According to LDA, the Zr_Y defect in Y₂MnS₄ in I4₁/amd (1 in every 8 substituted) (remark: doubtful: the moment doesn't fit the electron count, so bands are partly filled on this k-mesh) has a net spin moment of the cell of 19.22 μB and a largest spin moment on one atom of 4.629 μB.
According to r2SCAN, a neutral Rb vacancy (site 1 of 3) in FrRb3Te2 in P-4m2 (24-atom cell) has a net spin moment of the cell of 0.996 μB and a largest spin moment on one atom of 0.157 μB.
According to rVV10, the Li_S defect (site 3 of 3) in titanium trisulfide in P2₁/m (1 in every 24 substituted) has a net spin moment of the cell of 1.001 μB and a largest spin moment on one atom of 0.240 μB.
According to LDA, the Mn_Pd defect in PdIn in Pm3̄m (1 in every 16 substituted) (remark: doubtful) has a net spin moment of the cell of 2.804 μB.
At the r2SCAN level, Mo substituting for Tc in LiCa2TcH6 in Fm-3m (1 in 4) shows a net spin moment of the cell of 1 μB.
According to r2SCAN, the neutral Va_As defect in LiBeAs in P6₃mc (72-atom simulation cell) has a net spin moment of the cell of 1 μB and a largest spin moment on one atom of 0.217 μB.
According to EV93, the neutral Va_I defect in K₅PdO₂I in P4/mmm (36-atom simulation cell) has a net spin moment of the cell of 1 μB and a largest spin moment on one atom of 0.015 μB.
According to WC, Al substituting for Ta in wolframite-type ScTaO4 in P2/c (1 in 4) has a net spin moment of the cell of 2 μB and a largest spin moment on one atom of 0.719 μB.
According to PBEsol+SOC, a neutral Mg vacancy (site 6 of 7) in Mg7ZnO8 in Cm (32-atom cell) has a net spin moment of the cell of 2 μB, a largest spin moment on one atom of 0.470 μB and a largest orbital moment on one atom, in size of 0.003 μB.
According to vdW-DF-cx, Te substituting for Ag in AgBC4N4 in P-43m (1 in 4) has a net spin moment of the cell of 1 μB and a largest spin moment on one atom of 0.784 μB.
According to r2SCAN, the Ti_Y defect in YScO₄ in Cm (x_Ti = 25%) has a net spin moment of the cell of 1 μB and a largest spin moment on one atom of 0.232 μB.
At the BEEF-vdW level, Sc substituting for La in LaMnF5 in C2/c (1 in 4) (remark: not the ground state) shows a net spin moment of the cell of 20 μB and a largest spin moment on one atom of 4.597 μB.
At the PBEsol+U level, the Fe_Co defect in Ba₂CoReO₆ in Fm3̄m (1 in every 4 substituted) (remark: not the ground state) shows a net spin moment of the cell of 13 μB and a largest spin moment on one atom of 3.826 μB.
At the HLE17 level, the Se_Cu defect in copper(I) tetracyanoborate in P4̄3m (1 in every 4 substituted) shows a net spin moment of the cell of 1 μB and a largest spin moment on one atom of 0.565 μB.
According to rMS-RPBEl, the neutral Cuᵢ defect in BaRuSbO₆ in P312 (27-atom simulation cell) has a net spin moment of the cell of 8 μB and a largest spin moment on one atom of 1.612 μB.
At the GAM level, a neutral P-on-Ru antisite in CeRu4P12 in Im-3 (34-atom cell) shows a net spin moment of the cell of 3 μB and a largest spin moment on one atom of 1.245 μB.
According to HSE06, the neutral Va_Sr defect in SrCuMnSe₃ in P2₁/m (24-atom simulation cell) has a net spin moment of the cell of 14.02 μB and a largest spin moment on one atom of 4.280 μB.
According to r2SCAN, the neutral Va_O defect (site 2 of 3) in iron(II) sulfate in Pmn2₁ (24-atom simulation cell) (remark: not the ground state) has a net spin moment of the cell of 16 μB and a largest spin moment on one atom of 3.584 μB.
At the PBEsol level, the neutral Tlᵢ defect in AgTlSnF₆ in P312 (27-atom simulation cell) shows a net spin moment of the cell of 0.998 μB and a largest spin moment on one atom of 0.179 μB.
According to r2SCAN, the Nb_Ca defect in CaGa₄O₇ in C2/c (1 in every 4 substituted) (remark: doubtful: the moment doesn't fit the electron count, so bands are partly filled on this k-mesh) has a net spin moment of the cell of 2.037 μB and a largest spin moment on one atom of 1.204 μB.
According to TPSS, Fe substituting for Si in SiWO5 in C2/c (1 in 4) has a net spin moment of the cell of 4 μB and a largest spin moment on one atom of 2.990 μB.
According to r2SCAN, Cd substituting for Fe in Cs2RbFeF6 in Fm-3m (1 in 4) (remark: doubtful: the moment doesn't fit the electron count, so bands are partly filled on this k-mesh) has a net spin moment of the cell of 14.11 μB and a largest spin moment on one atom of 4.037 μB.
According to r²SCAN+D3(BJ), the N_O defect (site 2 of 2) in Na₂TiTeO₆ in R3 (1 in every 18 substituted) has a net spin moment of the cell of 1 μB and a largest spin moment on one atom of 0.718 μB.
According to r²SCAN+rVV10, Sb substituting for Mg in Mg6TiO8 in Fm-3m (1 in 24) (remark: doubtful) has a net spin moment of the cell of 1 μB.
At the r²SCAN+rVV10 level, the neutral Va_Mo defect (next to 6 Se) in ordered MoSe₁.₅Te₀.₅ in R3m (24-atom simulation cell) (remark: doubtful: the moment doesn't fit the electron count, so bands are partly filled on this k-mesh) shows a net spin moment of the cell of 1.884 μB and a largest spin moment on one atom of 0.348 μB.
According to r²SCAN+rVV10, Cd substituting for Sc (4-fold site) in CaMgSc4O8 in R3m (1 in 16) has a net spin moment of the cell of 1 μB and a largest spin moment on one atom of 0.142 μB.
According to Hartree-Fock, the S_N defect (site 2 of 3) in SrZnC₂N₄ in P2₁/m (1 in every 16 substituted) has a net spin moment of the cell of 1 μB and a largest spin moment on one atom of 0.241 μB.
According to HSE06, the Hg_Al defect (site 2 of 3) in In₄Al₃P₃As₄ in Cm (1 in every 9 substituted) (remark: doubtful) has a net spin moment of the cell of 0.000 μB and a largest spin moment on one atom of 0.049 μB.
According to r2SCAN, the neutral Hᵢ defect in Rb₂PdH₆ in Fm3̄m (36-atom simulation cell) has a net spin moment of the cell of 1 μB and a largest spin moment on one atom of 0.199 μB.
According to r2SCAN, Br substituting for S (site 2 of 4) in MnSb2S4 in P-1 (1 in 16) (remark: not the ground state; doubtful: the moment doesn't fit the electron count, so bands are partly filled on this k-mesh) has a net spin moment of the cell of 20.33 μB and a largest spin moment on one atom of 4.460 μB.
At the r2SCAN level, the Cu_Cd defect (site 2 of 3) in cadmium oxide in R3m (1 in every 21 substituted) shows a net spin moment of the cell of 1.074 μB and a largest spin moment on one atom of 0.693 μB.
According to OFR2, the Te_Cl defect (6-fold site) in ordered Cs₀.₅Li₀.₅Cl in P4/nmm (1 in every 16 substituted) has a net spin moment of the cell of 1.001 μB and a largest spin moment on one atom of 0.416 μB.